DFT results

Task: estimate the PBEsol on HSE06 geometries result for In on Hf's site next to interstitial Li in monoclinic HfO2 (space group P21/c) (charge +1, spin 1/2, about C1 symmetry, nucleus: O with 2 Hf at 2.07 to 2.11 Å, 1 In at 2.28 Å and 1 O at 2.33 Å, 2.33 Å from the atom with the most spin).
Answer: isotropic ¹⁷O hyperfine coupling a -28.0 MHz, axial ¹⁷O hyperfine coupling b (A∥ = a + 2b) -53.2 MHz, quadrupole coupling eQVzz/h of ¹⁷O -6.33 MHz and net spin on the atom (in its Voronoi cell) 0.344 electrons

Q: What does HSE give for a Ca–N defect pair (Ca(Al)–N(O)) in corundum (Al2O3) (charge -1, spin 1/2, about C1 symmetry, nucleus: O with 4 Al at 1.85 to 1.97 Å, 2.63 Å from the atom with the most spin)?
A: The isotropic ¹⁷O hyperfine coupling a is -11.2 MHz, the axial ¹⁷O hyperfine coupling b (A∥ = a + 2b) is -4.19 MHz, the quadrupole coupling eQVzz/h of ¹⁷O is 2.23 MHz, the field-gradient asymmetry η is 0.40, the net spin on the atom (in its Voronoi cell) is 0.023 electrons and the net s spin on the atom (in its PAW sphere) is 0.001 electrons.

Task: estimate the PBEsol on HSE06 geometries result for a C–C defect pair (C(O)–C(O)) in baddeleyite (ZrO2) (charge -1, spin 1/2, on the O site with 4 Zr at a mean 2.21 Å and the O site with 3 Zr at a mean 2.09 Å, about C1 symmetry, nucleus: O with 3 Zr at 2.06 to 2.13 Å, 4.9 Å from the atom with the most spin) (remark: this charge is never the stable one).
Answer: isotropic ¹⁷O hyperfine coupling a -5.78 MHz, axial ¹⁷O hyperfine coupling b (A∥ = a + 2b) -0.85 MHz, quadrupole coupling eQVzz/h of ¹⁷O -0.89 MHz and net spin on the atom (in its Voronoi cell) 0.006 electrons